- initially bare Ge(100), with buckled dimers (p(2×2)), then modified (added Br: 4.7 per nm²), recoil ejection of Br from the surface, kick along the outward normal to the Br atom, which has 1 Br-Ge bond to the surface and is outermost, 1.28 nm² cell at 0 K: r2SCAN molecular dynamics (remark: not checked against measurements) estimated outward kinetic energy of the ejected Br atom after a recoil of 3.774 eV 0.22 eV, estimated outward kinetic energy of the ejected Br atom after a recoil of 4.576 eV 1.09 eV